Simulation summary

We ran BEEF-vdW on rescaled rev-vdW-DF2 geometries on one B atom filling a single Ta vacancy 0.8 Å beneath the Si-terminated (10-12) facet of TaSi<sub>2</sub> (structural relaxation displaces boron from the site) (remark: the same calculation in rev-vdW-DF2 missed its lab check on pure metals; a host atom moved far off its site; metastable, as the impurity lies lower away from the site) and found that its energy change on replacing one tantalum atom with boron drawn from gaseous BH<sub>3</sub> less 3/2 H<sub>2</sub>, the removed atom going to solid tantalum is 2.24 eV. When a freestanding 3.08-nm-thick (111)-oriented thin film of Rh (rhodium) (No. 225) (14-atomic-layer-thick film) is calculated with RPBE on rescaled r2SCAN geometries (remark: functionals differ widely on its moments), the maximum magnetic moment per atomic site is 0.00 μ_B. When a peroxide center from intrinsic hole trapping (q = +2) in amorphous indium-gallium-zinc oxide with a metal atom ratio of 2:1:1 (on atoms near (within a few Å of) an O site of the highest valence state, which started with one Zn bond of 1.98 Å and In bonds of 2.15, 2.17 and 2.32 Å) is calculated with DFT-r2SCAN (remark: a learned potential made the glass; not checked against measurements, and a related check on crystals missed; one site in one model), the (2+/0) defect level below the bottom of the conduction band is 1.02 eV and the (2+/0) defect level above the top of the valence band is 0.06 eV. We ran LAK on r2SCAN geometries on an In atom (bonded to 5 O; 3.76 Å from the defect) at an O vacancy holding one H (charge -1; as H on metal; the missing O was bonded to 3 In and 1 Ga; nearest metals In at 2.0 Å, Ga at 2.1 Å, In at 2.5 Å, In at 3.3 Å and In at 3.6 Å) in amorphous ternary oxide containing indium and gallium in a mole ratio of 3 to 1 (remark: such values missed their lab check, which had only other elements; a learned potential made the glass; it may ionize in a larger cell; metals trap two of the electrons, and in HSE06 such forms are almost never as stable as charge +1; includes a lasting rearrangement of the glass) and found that its indium-115 quadrupolar coupling C_Q is 282 MHz. We ran LC-ωPBE-D3(BJ)/SMD//B3LYP-D4 on the aqueous-phase reaction between HCl and In(OH)<sub>2</sub>(SbH<sub>2</sub>)(H<sub>2</sub>O) forming InCl(OH)<sub>2</sub>(H<sub>2</sub>O) and SbH<sub>3</sub> (in pure water, 1 M undissociated molecules, continuum solvation only) (remark: checked against only a few measurements) and found that its G(products) − G(reactants) at 25 °C is -38.3 kJ/mol. We ran PBEsol ΔSCF on r2SCAN+rVV10 geometries on an O atom (bonded to C) of intact adsorbed CO on 1 ML H(fcc)/Ru(0001) (coverage 0.99 × 10¹⁴ cm⁻²) (remark: not checked against measurements) and found that its O 1s binding energy plus the adsorbate-free surface's work function minus the 1s binding energy of O bonded to C in gaseous CO is -5.34 eV. We ran B2GP-PLYP-D3(BJ)//ωB97X-D3(BJ) on the gas-phase dissociation tBuCOOH → (CH3)3CCO2 + H (parent molecule: pivalic acid) (remark: not checked against measurements) and found that its bond dissociation energy at 0 K is 4.52 eV. We ran r2SCAN with semicore states on a Ga atom (bonded to 4 O at 1.82 to 1.89 Å) in a-InGaZnO (In:Ga:Zn = 1:3:2) (pristine, quenched model 3) (remark: such values missed their lab check; a learned potential made the glass) and found that its NQCC C_Q for Ga-71 is -19.0 MHz.